DFT results

Q: What does PBEsol give for aluminium nitride [#186] (hexagonal wurtzite, tensile loading parallel to [2-1-13], cell otherwise free to deform) (remark: the same calculation in r2SCAN missed its lab check)?
A: The ideal tensile strength (first maximum of the true stress) is 41.8 GPa.

Task: estimate the PBEsol result for an ordered alloy with B on 1 of 16 Si sites in Si [Fd-3m] (neutral Si15B cell of symmetry F-43m, in tension along [111], other stresses relaxed) (remark: not checked against measurements; earlier instabilities weren't tested).
Answer: ideal tensile strength (first maximum of the true stress) 20.9 GPa, critical engineering strain ε_c at peak tensile stress 17.5 % and relative change in ideal tensile strength (ITS) compared with the undoped material 3.4 %

Task: estimate the PBEsol result for an ordered alloy with Si on 1 of 8 Ga sites in GaAs [F-43m] (neutral Ga7SiAs8 cell of symmetry F-43m, in tension along [111], other stresses relaxed) (remark: not checked against measurements; earlier instabilities weren't tested).
Answer: ideal tensile strength (first maximum of the true stress) 11.8 GPa, critical engineering strain ε_c at peak tensile stress 17.5 % and relative change in ideal tensile strength (ITS) compared with the undoped material -8.5 %

Q: What does RPBE give for iridium [#225] ([111] tensile test at a constant confining pressure of 4 GPa, other stresses relaxed, stress and strain measured from the hydrostatically compressed state) (remark: not checked against measurements; in r2SCAN an instability sets in before the peak)?
A: The ideal tensile strength (first maximum of the true stress) is 47.2 GPa and the critical engineering strain ε_c at peak tensile stress is 17.5 %.

Q: What does r2SCAN give for the Σ5 (310)[001] symmetric tilt grain boundary in bcc Mo (0 K tensile test along the GB normal without lateral cell relaxation, 450 eV cutoff, 26-site bicrystal with a minimum width of 3.2 Å and a boundary every 13 Å) (remark: not checked against measurements; usually a few % past an instability)?
A: The ideal strength in tension, taken as the highest normal stress is 34.6 GPa.

Q: What does PBEsol give for cobalt disilicide [#225] (cubic fluorite phase, [221] tensile loading, zero lateral and shear stresses) (remark: the same calculation in r2SCAN missed its lab check; the functionals may not fail in the same way)?
A: The ideal tensile strength (first maximum of the true stress) is 31.4 GPa.

Task: estimate the RPBE result for moly disilicide [#139] (C11b structure, uniaxial tension along [110], all other stress components relaxed) (remark: the same calculation in r2SCAN missed its lab check; in r2SCAN an instability sets in before the peak).
Answer: ideal tensile strength (first maximum of the true stress) 36.8 GPa

Task: estimate the PBEsol result for the P interstitial at the Σ9 [1-10](114) symmetrical tilt boundary in bcc W (P boundary coverage Γ = 1/(0.21 nm²), extension normal to the boundary at 0 K with the in-plane lattice clamped, bicrystal with 34 sites, least width 4.5 Å and 13 Å between adjacent boundaries) (remark: not checked against measurements; usually a few % past an instability).
Answer: ideal strength in tension, taken as the highest normal stress 29.9 GPa

Q: What does RPBE give for SiC [F-43m] (in tension along [100], other stresses relaxed) (remark: the same calculation in r2SCAN missed its lab check)?
A: The ideal tensile strength (first maximum of the true stress) is 86.1 GPa.

Task: estimate the r2SCAN result for TiSi2 [Fddd] (C54 structure, axes b < a < c, in tension along [011], other stresses relaxed) (remark: this method missed its lab check; in r2SCAN an instability sets in before the peak).
Answer: ideal tensile strength (first maximum of the true stress) 28.4 GPa and ideal strength to Young's modulus ratio 0.081

Q: What does HSE06 on r2SCAN geometries give for an ordered alloy with silicon at a site fraction x = 1/8 on the nitrogen sublattice of gallium mononitride [#186] (wurtzite phase, neutral Ga8N7Si cell with P3m1 symmetry, under uniaxial tensile stress in the [0001] direction) (remark: not checked against measurements; earlier instabilities weren't tested)?
A: The ideal tensile strength (ITS) estimate at the critical strain from r2SCAN is 22.4 GPa.

Q: What does r2SCAN give for copper [#225] ([111] tensile test under a steady hydrostatic tensile preload of 2 GPa, otherwise free to deform, stress and strain zeroed after preloading) (remark: not checked against measurements; in r2SCAN an instability sets in before the peak)?
A: The ideal tensile strength (first maximum of the true stress) is 22.2 GPa and the critical engineering strain ε_c at peak tensile stress is 22.5 %.

Task: estimate the RPBE result for scandium trialuminide [#221] (L1_2 structure, uniaxial tension along [110], all other stress components relaxed) (remark: the same calculation in r2SCAN missed its lab check).
Answer: ideal tensile strength (first maximum of the true stress) 9.07 GPa

Q: What does r2SCAN give for indium monoarsenide [#216] (tensile axis ∥ [100], all other σ_ij = 0) (remark: this method missed its lab check)?
A: The ideal tensile strength (first maximum of the true stress) is 15.5 GPa and the ideal strength to Young's modulus ratio is 0.307.

Q: What does PBEsol give for titanium(III) nitride [#225] ([100] tensile test at a constant confining pressure of 4 GPa, other stresses relaxed, stress and strain measured from the hydrostatically compressed state) (remark: not checked against measurements; in r2SCAN an instability sets in before the peak)?
A: The ideal tensile strength (first maximum of the true stress) is 38.8 GPa and the critical engineering strain ε_c at peak tensile stress is 15 %.

Task: estimate the PBEsol result for platinum [#225] (tensile axis ∥ [110], all other σ_ij = 0) (remark: the same calculation in r2SCAN missed its lab check; sensitive to the electronic smearing).
Answer: ideal tensile strength (first maximum of the true stress) 2.89 GPa

Q: What does r2SCAN give for aluminium arsenide [#216] (tensile axis ∥ [111], all other σ_ij = 0) (remark: this method missed its lab check)?
A: The ideal tensile strength (first maximum of the true stress) is 15.1 GPa and the ideal strength to Young's modulus ratio is 0.108.

Task: estimate the RPBE result for HfO2 [P21/c] (baddeleyite structure, axes a < b < c, β = 100°, in tension along [100], other stresses relaxed) (remark: the same calculation in r2SCAN missed its lab check; the crystal gives way abruptly).
Answer: ideal tensile strength (first maximum of the true stress) 18.2 GPa

Q: What does HSE06 on r2SCAN geometries give for carbon [#227] ([111] tensile test at a constant confining pressure of 4 GPa, other stresses relaxed, stress and strain measured from the hydrostatically compressed state) (remark: not checked against measurements)?
A: The ideal tensile strength (ITS) estimate at the critical strain from r2SCAN is 101.0 GPa.

Q: What does r2SCAN give for cadmium(II) telluride [#216] (tensile axis ∥ [100], all other σ_ij = 0) (remark: this method missed its lab check; in r2SCAN an instability sets in before the peak)?
A: The ideal tensile strength (first maximum of the true stress) is 13.4 GPa and the ideal strength to Young's modulus ratio is 0.562.

Q: What does r2SCAN give for silicon(IV) oxide [#152] (α-quartz phase, tensile loading in the [10-11] direction, remaining stresses relaxed to zero) (remark: this method missed its lab check; the indices depend on the axes' setting, which may be turned 180° about c from the usual one)?
A: The ideal tensile strength (first maximum of the true stress) is 50.4 GPa and the ideal strength to Young's modulus ratio is 0.715.

Q: What does RPBE give for InP [F-43m] (in tension along [111], other stresses relaxed) (remark: the same calculation in r2SCAN missed its lab check)?
A: The ideal tensile strength (first maximum of the true stress) is 9.29 GPa.

Task: estimate the r2SCAN result for Ge [Fd-3m] (in tension along [111], other stresses relaxed) (remark: this method missed its lab check).
Answer: ideal tensile strength (first maximum of the true stress) 14.5 GPa and ideal strength to Young's modulus ratio 0.095

Q: What does RPBE give for Rh [Fm-3m] (in tension along [210], other stresses relaxed) (remark: the same calculation in r2SCAN missed its lab check)?
A: The ideal tensile strength (first maximum of the true stress) is 19.4 GPa.

Q: What does r2SCAN give for ruthenium monoaluminide [#221] ([111] tensile test at a constant confining pressure of 4 GPa, other stresses relaxed, stress and strain measured from the hydrostatically compressed state) (remark: not checked against measurements; run without spin, though a magnetic state lies lower at the highest stress; in r2SCAN an instability sets in before the peak)?
A: The ideal tensile strength (first maximum of the true stress) is 26.6 GPa and the critical engineering strain ε_c at peak tensile stress is 17.5 %.

Task: estimate the RPBE result for trisilicon tetranitride [#176] (β-Si3N4 type, [0001] tension, other stress components relaxed) (remark: the same calculation in r2SCAN missed its lab check).
Answer: ideal tensile strength (first maximum of the true stress) 50.7 GPa

Task: estimate the RPBE result for aluminium oxide [#167] (corundum phase, under uniaxial tensile stress in the [10-10] direction) (remark: the same calculation in r2SCAN missed its lab check).
Answer: ideal tensile strength (first maximum of the true stress) 22.4 GPa

Q: What does RPBE give for TaAl3 [I4/mmm] (D022 structure, in tension along [001], other stresses relaxed) (remark: the same calculation in r2SCAN missed its lab check; in r2SCAN an instability sets in before the peak)?
A: The ideal tensile strength (first maximum of the true stress) is 28.2 GPa.

Task: estimate the PBEsol result for Ta [Im-3m] (in tension along [111], other stresses relaxed) (remark: the same calculation in r2SCAN missed its lab check; in r2SCAN an instability sets in before the peak).
Answer: ideal tensile strength (first maximum of the true stress) 30.2 GPa

Task: estimate the r2SCAN result for barium titanium oxide [#99] (tetragonal perovskite structure, in tension along [100], other stresses relaxed) (remark: this method missed its lab check; in r2SCAN the structure is unstable, or nearly so, even before it's strained; earlier instabilities weren't tested).
Answer: ideal tensile strength (first maximum of the true stress) 21.5 GPa

Task: estimate the PBEsol result for tantalum(III) nitride [#187] (structure type WC, [2-1-10] tensile test with a constant 2 GPa equal triaxial tensile prestress, otherwise relaxed, stress and strain zeroed after prestressing) (remark: not checked against measurements).
Answer: ideal tensile strength (first maximum of the true stress) 64.0 GPa and critical engineering strain ε_c at peak tensile stress 25 %